Simulation summary

HSE06 gives defect complex of an oxygen vacancy and an added nitrogen atom near the a-HfO2/a-In2O3 heterointerface (5.4 Å into the a-HfO2 from interface 1) (remark: one site in one model; the defect moves or rebonds away from this site; includes a wider rearrangement of the stack; an unsure charge correction; this method missed its lab check) a transition level above valence band of amorphous In2O3 (+4/+1) of 1.66 eV.